{"formula": "MgF₂", "case": "(110)-oriented slab, thickness ~10 Å, Br replacing the outermost F atoms", "xc": "HISS", "valence band maximum below the vacuum level [eV]": 6.04}